Calculated properties

- BaCuFeF7 (C2): r2SCAN+U copper electric field gradient (Vzz) 26.5 ×10²¹ V/m², (Vxx − Vyy)/Vzz at the Cu site 0.12, absolute value of eQV_zz/h at the copper nucleus 141 MHz, highest-frequency Cu NQR line 70.7 MHz, iron electric field gradient (Vzz) 0.62 ×10²¹ V/m², (Vxx − Vyy)/Vzz at the Fe site 0.76
- CaTa4S8 (P63/mmc): DFT (r2SCAN) calcium electric field gradient (Vzz) -2.85 ×10²¹ V/m², (Vxx − Vyy)/Vzz at the Ca site 0.00, absolute value of eQV_zz/h at the calcium nucleus 2.81 MHz, highest-frequency Ca NQR line 0.603 MHz
- SrSi (strontium monosilicide) (Pnma): DFT (r2SCAN) strontium electric field gradient (Vzz) 4.31 ×10²¹ V/m², (Vxx − Vyy)/Vzz at the Sr site 0.13, absolute value of eQV_zz/h at the strontium nucleus 31.8 MHz, highest-frequency Sr NQR line 5.29 MHz, silicon electric field gradient (Vzz) -3.43 ×10²¹ V/m², (Vxx − Vyy)/Vzz at the Si site 0.87
- Cs3Li2GaMo4O16 (I-42d): DFT (r2SCAN) lithium electric field gradient (Vzz) 0.017 ×10²¹ V/m², (Vxx − Vyy)/Vzz at the Li site 0.73, absolute value of eQV_zz/h at the lithium nucleus 0.016 MHz, highest-frequency Li NQR line 0.009 MHz, gallium electric field gradient (Vzz) -1.00 ×10²¹ V/m², (Vxx − Vyy)/Vzz at the Ga site 0.00
- K4Pa3NbO12 (Im-3m): DFT (r2SCAN) potassium electric field gradient (Vzz) -1.17 ×10²¹ V/m², (Vxx − Vyy)/Vzz at the K site 0.00, absolute value of eQV_zz/h at the potassium nucleus 1.71 MHz, highest-frequency K NQR line 0.855 MHz, protactinium electric field gradient (Vzz) 9.71 ×10²¹ V/m², (Vxx − Vyy)/Vzz at the Pa site 0.00
- YAu3Zn3 (R-3): DFT (r2SCAN) yttrium electric field gradient (Vzz) 3.67 ×10²¹ V/m², (Vxx − Vyy)/Vzz at the Y site 0.00, zinc electric field gradient (Vzz) 5.53 ×10²¹ V/m², (Vxx − Vyy)/Vzz at the Zn site 0.23, absolute value of eQV_zz/h at the zinc nucleus 16.3 MHz, highest-frequency Zn NQR line 4.84 MHz
- Y2Ni3Cu (P63/mmc): DFT (r2SCAN) copper electric field gradient (Vzz) -4.07 ×10²¹ V/m², (Vxx − Vyy)/Vzz at the Cu site 0.00, absolute value of eQV_zz/h at the copper nucleus 21.6 MHz, highest-frequency Cu NQR line 10.8 MHz
- SrLa3Ir8 (R3m): DFT (r2SCAN) strontium electric field gradient (Vzz) -0.15 ×10²¹ V/m², (Vxx − Vyy)/Vzz at the Sr site 0.00, absolute value of eQV_zz/h at the strontium nucleus 1.07 MHz, highest-frequency Sr NQR line 0.179 MHz
- Tl3Pu2ZrS6 (C2/m): r2SCAN+rVV10 zirconium electric field gradient (Vzz) 1.28 ×10²¹ V/m², (Vxx − Vyy)/Vzz at the Zr site 0.01, absolute value of eQV_zz/h at the zirconium nucleus 5.43 MHz, highest-frequency Zr NQR line 1.63 MHz
- VCu2 (P6/mmm): DFT (r2SCAN) vanadium electric field gradient (Vzz) -2.42 ×10²¹ V/m², (Vxx − Vyy)/Vzz at the V site 0.00, absolute value of eQV_zz/h at the vanadium nucleus 3.05 MHz, highest-frequency V NQR line 0.653 MHz, copper electric field gradient (Vzz) 1.64 ×10²¹ V/m², (Vxx − Vyy)/Vzz at the Cu site 0.00
- Cd4B6O13 (I-43m): DFT (r2SCAN) cadmium electric field gradient (Vzz) -8.82 ×10²¹ V/m², (Vxx − Vyy)/Vzz at the Cd site 0.00, boron electric field gradient (Vzz) -0.179 ×10²¹ V/m², (Vxx − Vyy)/Vzz at the B site 0.00, absolute value of eQV_zz/h at the boron nucleus 0.176 MHz, highest-frequency B NQR line 0.088 MHz
- Ba8Au3In2 (Cmmm): DFT (r2SCAN) indium electric field gradient (Vzz) 2.92 ×10²¹ V/m², (Vxx − Vyy)/Vzz at the In site 0.09, absolute value of eQV_zz/h at the indium nucleus 54.5 MHz, highest-frequency In NQR line 9.08 MHz
- AgVBr4 (C2/c): r2SCAN+U+rVV10 silver electric field gradient (Vzz) -6.47 ×10²¹ V/m², (Vxx − Vyy)/Vzz at the Ag site 0.40, vanadium electric field gradient (Vzz) -8.47 ×10²¹ V/m², (Vxx − Vyy)/Vzz at the V site 0.01, absolute value of eQV_zz/h at the vanadium nucleus 10.7 MHz, highest-frequency V NQR line 2.28 MHz
- ScZrSb2 (R-3m): r2SCAN+rVV10 scandium electric field gradient (Vzz) 0.43 ×10²¹ V/m², (Vxx − Vyy)/Vzz at the Sc site 0.00, absolute value of eQV_zz/h at the scandium nucleus 2.26 MHz, highest-frequency Sc NQR line 0.485 MHz, zirconium electric field gradient (Vzz) -1.39 ×10²¹ V/m², (Vxx − Vyy)/Vzz at the Zr site 0.00
- SnGeSiO6 (P312): DFT (r2SCAN) tin electric field gradient (Vzz) -3.20 ×10²¹ V/m², (Vxx − Vyy)/Vzz at the Sn site 0.00, germanium electric field gradient (Vzz) 2.10 ×10²¹ V/m², (Vxx − Vyy)/Vzz at the Ge site 0.00, absolute value of eQV_zz/h at the germanium nucleus 9.97 MHz, highest-frequency Ge NQR line 1.66 MHz
- LiCrV(PO4)2(OH)2 (P1): r2SCAN+U lithium electric field gradient (Vzz) 0.164 ×10²¹ V/m², (Vxx − Vyy)/Vzz at the Li site 0.52, absolute value of eQV_zz/h at the lithium nucleus 0.159 MHz, highest-frequency Li NQR line 0.083 MHz, chromium electric field gradient (Vzz) -0.58 ×10²¹ V/m², (Vxx − Vyy)/Vzz at the Cr site 0.87